DFT results

reaction Al(acac)(CH3)2* → Al(acac)(CH3)* + CH3* on Al/Ir-terminated IrAl(110), acac: acetylacetonate by rev-vdW-DF2 (remark: this method missed its lab check; a bond is so stretched that an adsorbate may be little more than its pieces) → energy barrier for the surface reaction from the adsorbed initial state 0.24 eV